{"compound": "SnZrBa₂O₆", "space_group": "Fm3̄m", "method": "optB88-vdW", "remark": "doubtful", "directional harmonic mean hole mass ⟨1/m_h*⟩⁻¹ [m_0]": 1.273}
{"compound": "AlIn₂PAs₂", "space_group": "Imm2", "system": "+4.5% shear strain between [010] and [001]", "method": "rev-vdW-DF2", "remark": "doubtful: the gap is so narrow that the bands may be inverted", "directional harmonic mean hole mass ⟨1/m_h*⟩⁻¹ [m_0]": 0.066}
{"compound": "ZrSnSe₄", "space_group": "I4̄", "system": "+2% biaxial strain in the (001) plane", "method": "GLLB-SC", "directional harmonic mean hole mass ⟨1/m_h*⟩⁻¹ [m_0]": 0.963}
{"compound": "Al2PAs", "space_group": "R3m", "method": "r2SCAN", "directional harmonic mean hole mass ⟨1/m_h*⟩⁻¹ [m_0]": 0.308, "G_VRH [GPa]": 48.19, "aggregate Young's modulus Y (VRH) [GPa]": 121.1, "ΔE (vs. P3m1 phase) [meV per atom]": -0.61}
{"compound": "Ti₂CuYO₆", "space_group": "Pmn2₁", "method": "PW91", "directional harmonic mean hole mass ⟨1/m_h*⟩⁻¹ [m_0]": 5.186}
{"compound": "NbTa₂SbO₁₀", "space_group": "Pmm2", "method": "PBE", "directional harmonic mean hole mass ⟨1/m_h*⟩⁻¹ [m_0]": 1.793}
{"compound": "Hf3ZrO8", "space_group": "P-4m2", "system": "+2.4% biaxial strain in the (001) plane", "method": "LDA", "remark": "doubtful", "directional harmonic mean hole mass ⟨1/m_h*⟩⁻¹ [m_0]": 1.469}
{"compound": "ScLuSi₂Se₇", "space_group": "C2", "system": "at 8 GPa", "method": "TPSS", "directional harmonic mean hole mass ⟨1/m_h*⟩⁻¹ [m_0]": 0.334}